First-principles data

| formula | symmetry | functional | formation energy [eV/atom] |
|---|---|---|---|
| NaLaMnO4 | P4/nmm | PBE+U | -2.58 |